Computed values

## LiCu2VS3Se (space group Cm)
r2SCAN+SOC results
formation energy referenced to the R3m phases of Cu3VS3Se and Li3VS3Se: -4.363 meV atom⁻¹